Calculated properties

hexagonal Mn3Nb2Ge (P6_3/mmc, no. 194), point defect Bi_{Ge}, with 25% bismuth; PBEsol; a-axis length: 4.876 Å; unit-cell parameter c: 8.013 Å; average bond length at the dopant site (6 nearest neighbors): 2.614 Å; lattice volume change on a per-atom basis: 3.253 %
cubic Bi4La3Ca (Pm-3m, no. 221), point defect Y_{La}, 1 out of 12; PBEsol; substitution energy E_sub: 0.24 eV
tetragonal Fr2AsOF5 (I4mm, no. 107), neutral point defect V_{F} (site 1 of 2), supercell of 36 atoms; PBEsol (remark: doubtful: the cell isn't fully relaxed); total spin magnetic moment of the cell: 1 μ_B; largest single-site spin moment (m_max): 0.144 μ_B
Fe4Co (Fmmm); r2SCAN; volume per atom: 11.5 Å^3/atom
hexagonal delafossite CuScO2, vanadium incorporated on the Cu sublattice, with 5.56% vanadium; r2SCAN; total spin magnetic moment of the cell: 2 μ_B; largest single-site spin moment (m_max): 1.459 μ_B
tetragonal HfGeO4 (P4/nbm, no. 125); r2SCAN; 50th-percentile optical transition energy: 10.00 eV
monoclinic Bi4Ca4O8ICl3 (Cm, no. 8); r2SCAN0; calculated bandgap energy: 5.38 eV
Lu2Si2O7 (C2/m), Ba substituting for Lu, 1 in 6; MS0 (remark: doubtful: it includes the strain energy of another functional's geometry); substitution energy E_sub: 4.40 eV
trigonal Ga3RhSc3Si2 (P31m, no. 157), point defect Mg_{Sc}, 1 out of 9; SOGGA; density of states within about 0.4 eV of the Fermi energy: 0.314 states/eV per atom
tetragonal ZnCdSe2 (I-42d, no. 122), point defect Sb_{Se}, 1 out of 16; PBEsol; substitution energy E_sub: 2.21 eV
tetragonal AuNi4Y2As3 (P-4m2, no. 115); HSE06; density of states within about 0.4 eV of the Fermi energy: 0.397 states/eV per atom
(010)-oriented orthorhombic Sn2AuCu2Ag surface (Cmcm, no. 63), 6.3 Å thick film; HISS; work function Φ: 4.23 eV
tetragonal In3Au4Sb (I4/mmm, no. 139), point defect Ag_{In} (site 1 of 2), 1 out of 12; PET-OMat-S (machine-learned potential); substitution energy E_sub: 0.69 eV
(001)-oriented tetragonal Rh2Ir surface (I4_1/amd, no. 141), 5.7 Å thick film; PBEsol+DMFT; largest screened d-shell local moment in the paramagnetic phase: 0.137 μ_B; highest instantaneous on-site magnetic moment of the d electrons: 1.314 μ_B; effective mass enhancement: 1.146
(001)-oriented cubic CsBH4 surface (F-43m, no. 216), 7.2 Å thick film; PBEsol; electron affinity χ: 0.90 eV
tetragonal Pd2V5Ti (P-4m2, no. 115), point defect Mo_{Ti}, 1 out of 4; SevenNet-0 (machine-learned potential); substitution energy E_sub: 0.27 eV